First-principles data

one-shot HSE06 on r²SCAN+rVV10 orbitals and geometries predicts that a free-standing (110) film of 4 cation layers cut from tetragonal (P42/nmc) HfO2 (indexed on a 3.6 × 3.6 × 5.2 Å cell, bare, held to its symmetry) (remark: not checked against measurements; keeps its phase only while its symmetry is held) has a specific surface energy (mean of both faces) of 2.1 J m-2 and an energy with respect to the bulk monoclinic (P21/c) phase of 1007.8 meV per cation.
one-shot HSE06 on r²SCAN+rVV10 orbitals and geometries predicts that a slab model of the orthorhombic Pca21 Hf0.5Zr0.5O2 (111) surface (free-standing, 5 cation layers) (P along c, Hf and Zr ordered on alternate planes, F⁻ adsorption on the positive side and F-for-O substitution on the negative side, 1 of each per 45 Å²) (remark: not checked against measurements) has a specific surface energy (mean of both faces, relative to the crystal and free HF and H2O at 0 K) of 0.8 J m-2, an E_form referenced to monoclinic P21/c bulk and free molecular HF and H2O at 0 K of 281.9 meV per cation, an E(parent bulk) − E(monoclinic P21/c bulk) of 66.1 meV per cation, a reaction energy ΔEr of the bare film with HF, releasing H2O, per pair of charges placed on the faces (negative if exothermic) of -3.023 eV and an ionisation energy minus that of the adsorbate-free film (taken from the bulk valence band edge, mean of both sides) of 0.12 eV.
HSE06 on r²SCAN+rVV10 geometries predicts that a free-standing (100) slab of monoclinic (P21/c) ZrO2 with 6 cation layers (2 added O (peroxo) per side per 28 Å² cell) (remark: not checked against measurements) has a specific surface energy (mean of both faces, relative to the crystal and free O2 at 0 K) of 2.1 J m-2, an excess energy over the bulk monoclinic (P21/c) polymorph and free O2 molecules at 0 K of 602.9 meV per cation, a ΔE per O added as peroxide (from bare film + O2, ΔE < 0 favourable) of 0.405 eV, a magnitude of the vacuum potential step across the slab of 0.01 eV and an ionisation energy minus that of the adsorbate-free film (taken from the bulk valence band edge, mean of both sides) of 1.49 eV.